Calculated properties

rev-vdW-DF2 predicts that cyclo[C(CH3)(O)CHCHCHCH] adsorbed on Rh(111) has a nearest surface Rh distance from adsorbate O of 1.97 Å, a nearest surface Rh distance from adsorbate C of 2.09 Å, a longest carbon-carbon bond length in the adsorbate of 1.55 Å and a C–O bond length in the adsorbate of 1.42 Å.